Computed values

With DFT (r2SCAN), we obtain for beta-K2SO4-type MoRb2O4 an energy of the self-trapped electron level below the conduction band edge of 2.36 eV, a stabilization energy due to electron self-trapping of 1.07 eV and an energy level below the CBM of an electron self-trapped on Mo of 2.36 eV.